We ran r2SCAN on ZnSc2Se4 (Pnma) and found that its ΔE_f is -1.61 eV/atom.
We ran r2SCAN on orthorhombic Bi1 Ge1 Hf2 Lu1 Pt3 Sn1 (C222_1, no. 20) and found that its ΔE_f is -1.04 eV/atom.
When tetragonal Hf1 Te1 (P4/nmm, no. 129) is calculated with r2SCAN+rVV10, the ΔE_f is -0.80 eV/atom.
When HfV2O6 (C2/m) is calculated with r2SCAN+U+rVV10, the ΔE_f is -2.86 eV/atom.
We ran r2SCAN on K2TiAs2 (Ibam) and found that its ΔE_f is -0.83 eV/atom.
When tetragonal Cs1 Ni1 O2 (I-42d, no. 122) is calculated with r2SCAN+U, the ΔE_f is -1.16 eV/atom.
We ran r2SCAN on Ti3Si2N6 (R-3m) (no spin) and found that its ΔE_f is -1.54 eV/atom.
When monoclinic Ba6 Cs1 Ir3 O18 Ru2 (C2/m, no. 12) is calculated with r2SCAN+rVV10, the ΔE_f is -1.97 eV/atom.
We ran r2SCAN on Sc3Ru2ZnN (Fd-3m) and found that its ΔE_f is -0.81 eV/atom.
We ran r2SCAN on hexagonal Pt9 Rh24 Ta7 (P-6m2, no. 187) and found that its ΔE_f is -0.46 eV/atom.
We ran r2SCAN+rVV10 on CsScSe2 (P63/mmc) and found that its ΔE_f is -1.87 eV/atom.
We ran HSE06 on tetragonal Ba3 O5 Si1 (I4/mcm, no. 140) and found that its ΔE_f is -2.97 eV/atom.
We ran HSEsol on Cs16Ag7Bi8IrBr48 (I4/m) and found that its ΔE_f is -1.21 eV/atom.
When Pt6SnBi (Cmcm) is calculated with r2SCAN, the ΔE_f is -0.20 eV/atom.
When cubic Al1 Ti2 W1 (Fm-3m, no. 225) is calculated with r2SCAN, the ΔE_f is -0.27 eV/atom.
When tetragonal Fe1 Pt2 V1 (P4/mmm, no. 123) is calculated with r2SCAN, the ΔE_f is -0.54 eV/atom.
When monoclinic As8 Ni8 V1 Zr7 (Pm, no. 6) is calculated with r2SCAN, the ΔE_f is -0.89 eV/atom.
When BaBi7V8O32 (P1) is calculated with r2SCAN, the ΔE_f is -2.17 eV/atom.
When monoclinic O5 Sb2 Si1 (C2/c, no. 15) is calculated with HSE06, the ΔE_f is -1.84 eV/atom.
We ran r2SCAN on monoclinic Ba2 O6 Sr1 W1 (C2/m, no. 12) and found that its ΔE_f is -3.00 eV/atom.
We ran r2SCAN on triclinic Ag7 Ga8 Mo1 S12 Te4 (P1, no. 1) and found that its ΔE_f is -0.46 eV/atom.
We ran r2SCAN+rVV10 on rhombohedral Sb2 Sn3 Te3 (R3m, no. 160) and found that its ΔE_f is -0.20 eV/atom.
We ran r2SCAN on tetragonal Mg1 Si1 Sm1 (I4/mmm, no. 139) and found that its ΔE_f is -0.61 eV/atom.
We ran r2SCAN+U on triclinic Cu15 Na1 O64 Sr39 Th1 (P1, no. 1) and found that its ΔE_f is -2.34 eV/atom.
We ran PBEsol on BaNbF7 (Pa-3) and found that its ΔE_f is -3.47 eV/atom.
When rhombohedral ordered Sn0.5Ge0.5F3 (R-3, no. 148) is calculated with r2SCAN, the ΔE_f is -2.55 eV/atom.
We ran r2SCAN on Ti3IrO (Cmcm) and found that its ΔE_f is -1.61 eV/atom.
When Ba7Ca8Zn(O2)16 (P1) is calculated with PBE0, the ΔE_f is -1.84 eV/atom.
When Rb4Sc3Sb3Se8 (P-3m1) is calculated with r2SCAN+rVV10, the ΔE_f is -1.37 eV/atom.
We ran r2SCAN on rhombohedral Li1 Mg1 O6 Sc1 Te1 (R3, no. 146) and found that its ΔE_f is -2.42 eV/atom.
We ran r2SCAN on WNiPt (P21/m) and found that its ΔE_f is -0.20 eV/atom.
When tetragonal Ge1 Hf1 Te1 (P4/nmm, no. 129) is calculated with r2SCAN+rVV10, the ΔE_f is -0.77 eV/atom.